Calculated properties

Crystal	Space group	System	Functional	Remark	Result
HfTi4Ta	P6/mmm	-	PET-OMAD	-	rise of pressure for each kelvin at fixed volume and 300 K by a learned potential 2.25 MPa/K
LiAgGe2Te3	Cm	gap: HSE06, wavelength: 589, thickness: 500	r2SCAN with independent particles and HSE06's gap, where absorption reaches 1 per μm	by direct transitions alone, 0.10 eV above the indirect gap	photon energy at which absorption reaches 1 per μm 1.20 eV